Cu₃Si, (100)-oriented film, thickness ≈ 7 Å, Zn substituted for the outermost Cu by LDA -> WF 4.38 eV
hexagonal ZrMoS₄ in P6̄m2, neutral S antisite on the Mo site, 54-atom supercell by LDA -> mean density of states in a window of roughly ±0.4 eV centred on EF 0.307 states/eV per atom
monoclinic ordered Sb₂Te₁.₂₅S₁.₇₅ in Pm by r2SCAN+rVV10 -> CBM effective mass 0.30 m_0
osbornite (TiN), (001) surface, 16.8 Å thick by LDA -> surface energy γ 1.70 J m-2
monoclinic BiSbTe₃ in Cm, two-dimensional crystal, 2L by PBE+D3(BJ) (remark: doubtful) -> ionization potential (IP) 4.28 eV
NaLi3C2O6 in C2/m by PBEsol -> highest zone-center phonon frequency of the computed cell 1470 1/cm
trigonal In₃GaTe₂Se₂ in P3m1, neutral vacancy on the Te sublattice (site 1 of 2), 32-atom cell, chemical potentials of the pure elements by LDA (remark: doubtful: it includes the strain energy of another functional's geometry) -> defect formation enthalpy ΔHf 1.89 eV
HfSiO4 in Pmn21, (100) surface, 8.9 Å film by HSE06@PBE -> electron affinity 2.13 eV
LuAuGe in P63mc, (11-20) surface, 4.3 Å film by LDA -> WF 4.50 eV
orthorhombic WC in Immm, Ge substitutional on C, -1.5% (110) epitaxial strain, dopant fraction 1/16 by PBEsol -> substitution energy E_sub 3.65 eV
monoclinic Zn₃SSeTe(010) slab in Cm, 4.1 Å thick by LDA -> electron affinity 3.34 eV
trigonal BiTeI in P3m1 by PBE+D3(BJ) -> V/N 37.2 A^3/atom
orthorhombic PbCdSe₂(100) slab in Pmn2₁, 6.1 Å thick by PBEsol -> ionization potential (IP) 4.95 eV
Li2NbBiO6 in R3, W substituting for Bi, 1 in 4 by PBEsol -> a-axis length 5.324 Å, lattice constant c 14.29 Å, mean distance between the dopant and its 6 nearest neighbours 1.946 Å, change in cell volume per atom -0.812 %
Ga2AlPAs2 in P3m1, (11-20) surface, 5.9 Å film by PET-OMAD-S (machine-learned potential) -> surface energy γ 0.78 J m-2
monoclinic GeSiN₂O in P2₁ by HSE06@PBE -> theoretical largest Eg near the Fermi energy 5.357 eV, theoretical energy gap between occupied and unoccupied states 5.357 eV
orthorhombic MnP in Pnma, (001) surface, 8.8 Å film by LDA -> WF 5.03 eV
rhombohedral ordered MgS₀.₅Se₀.₅(112̄0) slab in R3̄m, 7.5 Å thick by PBEsol -> theoretical minimum direct energy gap 1.503 eV
Si4Ge3Sn in Pm, neutral Si interstitial, under +0.75% of biaxial strain in the (100) plane (on the ordered crystal's own axes), 32-atom cell, from the pure elements by PBE -> defect formation enthalpy ΔHf 2.88 eV
monoclinic SnGe₄Se₂Te₃(010) slab in Cm, 6.2 Å thick by PBEsol -> mean distance to the closest neighbouring atom 2.618 Å, z_max − z_min of the slab's atomic positions 4.382 Å, minimum atomic pair distance r_min 2.345 Å
rhombohedral ordered In₀.₄Ga₀.₆P in R3m by optB86b-vdW -> theoretical largest Eg near the Fermi energy 0.800 eV, theoretical energy gap between occupied and unoccupied states 0.800 eV; vs lab value: In0.4Ga0.6P (alloy, F-43m): optical gap 1.85 eV (continuous film 3-3.5 nm thick on GaP(111), made by In ion implantation and annealing, optical absorption edge extrapolation)
wurtzite AlP in P63mc, neutral Al vacancy, 36-atom cell by mBJ -> theoretical energy gap between occupied and unoccupied states 0.506 eV
Ti2Pd3 in Cmcm, (001) surface, 6.8 Å film by PBE -> WF 3.99 eV
NiPt, (110)-oriented film, film thickness ~8 Å, {100}-oriented with respect to the parent cubic axes, Au in place of the outermost Pt by PBEsol -> mean density of states in a window of roughly ±0.2 eV centred on EF 1.472 states/eV per atom, spin polarization around the Fermi energy -69.49 %, maximum atom-resolved spin moment 0.734 Bohr magnetons